Computed values

monoclinic Fe₃Ni in P2/m, under uniaxial strain of +2% in the [100] direction / PBEsol+DMFT / largest paramagnetic-state d-shell local moment at long times: 1.939 Bohr magnetons / largest unscreened (instantaneous) d-shell local moment: 2.426 Bohr magnetons
TiNbO4 in C2/m / DFT-r2SCAN (remark: doubtful: the average over energy may be far from the value at the Fermi level itself, and can even change the other way) / density of electronic states g(E) within roughly 0.4 eV on either side of the Fermi level: 0.547 states/eV per atom
pyrochlore indium disilicate, [001]–[110] shear strain: +1.8% / DFT-PBEsol (remark: doubtful) / harmonic mean of the directional hole effective masses: 1.610 m₀
hexagonal La₂GaAl₂Pb in P-6m2 / DFT-PBEsol / average volume per atom: 25 Å³ per atom